Q: What does HSE06 on r²SCAN geometries give for a Ga atom (bonded to 4 O; 3.67 Å from the defect) at interstitial H (charge -1; as H on metal; nearest metals Zn at 1.7 Å, Zn at 1.8 Å, Ga at 3.0 Å, Ga at 3.0 Å and Zn at 3.2 Å) in InGaZnO4 in the amorphous phase (remark: such values missed their lab check; a learned potential made the glass; usually not the lowest form at this charge)?
A: The ⁷¹Ga C_Q is -12.6 MHz.